Compound  Symmetry  Method  Remark  Result
MnCo2Ni2  C2/m  r2SCAN  doubtful  modulus of rigidity (Hill average) 68.15 GPa; polycrystalline Young's modulus (Hill) 181.4 GPa; highest Γ-point phonon frequency of the simulation cell 276.6 1/cm; polycrystalline Poisson's ratio ν (Hill average) 0.331; polycrystalline longitudinal sound velocity 5.613 km s⁻¹; transverse elastic wave velocity in the polycrystal 2.821 km s⁻¹
BePbSn2Te4  #10  PET-OMAD-S (machine-learned potential)  -  modulus of rigidity (Hill average) 20.33 GPa; polycrystalline Young's modulus (Hill) 53.39 GPa; polycrystalline Poisson's ratio ν (Hill average) 0.313; polycrystalline longitudinal sound velocity 3.252 km s⁻¹; transverse elastic wave velocity in the polycrystal 1.697 km s⁻¹; Debye temperature (elastic) 185.4 K
Sr3W2O9  R-3m  MACE-MPA-0+D3(BJ) (machine-learned potential)  -  modulus of rigidity (Hill average) 66.25 GPa; polycrystalline Young's modulus (Hill) 168.6 GPa; stiffness matrix element C11 241.1 GPa; stiffness matrix element C12 82.99 GPa; stiffness matrix element C13 73.07 GPa; stiffness matrix element C33 182.0 GPa
Ta8Pd  #139  EAM (force field)  -  modulus of rigidity (Hill average) 63.20 GPa; polycrystalline Young's modulus (Hill) 170.0 GPa; stiffness matrix element C11 239.9 GPa; stiffness matrix element C12 156.5 GPa; stiffness matrix element C13 153.9 GPa; stiffness matrix element C33 239.7 GPa